compound	system	method	remark	energy of adsorption (negative = exothermic) [eV]
HCHO* on PhEt-covered Ru(0001) (1.3 PhEt nm⁻²)	1.59 nm² cell, PhEt: ethylbenzene	r²SCAN+rVV10//rev-vdW-DF2	the same calculation in rev-vdW-DF2 missed its lab check on clean surfaces	-1.77